Simulation summary

Q: What does DFT-r2SCAN give for MgAg6Au (space group #123)?
A: The magnitude of e²qQ/h at the Au site is 58.9 MHz and the highest Au NQR frequency is 29.4 MHz.

Task: estimate the DFT-r2SCAN result for La2Rh3IrP4 (space group #115).
Answer: magnitude of e²qQ/h at the Ir site 355 MHz and highest Ir NQR frequency 178 MHz

Q: What does DFT-r2SCAN give for LaVOSe2 (space group #12)?
A: The magnitude of e²qQ/h at the O site is 1.29 MHz and the highest O NQR frequency is 0.366 MHz.

Q: What does DFT-r2SCAN give for Mg2Hg2SF6 (space group Fd-3m)?
A: The magnitude of e²qQ/h at the Hg site is 520 MHz and the highest Hg NQR frequency is 260 MHz.